Computed values

[MACE-MPA-0 (machine-learned potential)] AuCuSn2 (P-3m1, No. 164): bulk modulus = 70 GPa
[r²SCAN] CaMg2As2 (P-3m1, No. 164): bulk modulus = 55 GPa
[GGA-PBEsol] TiZn (Pm-3m), on the lattice of MnZn: bulk modulus = 251 GPa
[r²SCAN] rock-salt GaN (Fm-3m): bulk modulus = 246 GPa; vs experiment: bulk modulus = 208 GPa (rock salt, high-pressure phase, bulk sample, high-pressure X-ray diffraction)
[GGA-PBEsol] AgSrAs (P42/mmc, No. 131): bulk modulus = 40 GPa
[GGA-PBEsol] In2PAs (R-3m, No. 166): bulk modulus = 78 GPa
[PET-OMAD-S (machine-learned potential)] rocksalt hafnium(IV) carbide: bulk modulus = 227 GPa; vs experiment: bulk modulus = 241 GPa (298 K)
[SevenNet-0 (machine-learned potential)] SrCaCr2Bi4 (P4mm, No. 99) (remark: not the ground state): bulk modulus = 32 GPa